DFT-r2SCAN predicts that Zr in Al at 550 K has an E_seg,min of -0.743 eV and a volume change per dissolved impurity atom of 9.44 Å^3.